FeO2 [No. 102]; WC; largest local magnetic moment (spin contribution): 1.413 Bohr magnetons
TlKI2 [No. 160]; WC; elastic stiffness constant C13: 12.92 GPa; elastic stiffness constant C33: 28.29 GPa; elastic stiffness constant C44: 10.59 GPa; Poisson's ratio (Voigt–Reuss–Hill average): 0.336; isotropic aggregate VP: 2.140 km/s; transverse acoustic velocity vT in polycrystalline form: 1.065 km/s
LaAg2GeSi [I4mm], +2.4% biaxial strain in the (001) plane; DFT (r2SCAN); strain along the (001) plane normal: -2.131 %
Zr2SbP [No. 194]; optB86b-vdW; density of states within about 0.2 eV of the Fermi energy: 0.254 states/eV per atom
PbSn2Ca3Se6 [No. 12]; r²SCAN+SOC; volume per atom: 27.1 Å³ per atom
Sr2GeO4 [No. 139], under biaxial strain of -1% in the (001) plane; DFT (PBEsol); E(ε) − E(0): 2.109 meV atom⁻¹; mean biaxial stress (tension positive): -2.430 GPa
In2Cu3Ni [No. 164], under biaxial strain of +2.4% in the (10-10) plane; DFT (r2SCAN); density of states within about 0.2 eV of the Fermi energy: 0.306 states/eV per atom; mean biaxial stress (tension positive): 3.338 GPa
Cd2STe [No. 31], under an applied pressure of 0.5 GPa; DFT (PBEsol) (remark: without LO-TO splitting); highest phonon wavenumber at q = 0 (without LO–TO splitting): 273 1/cm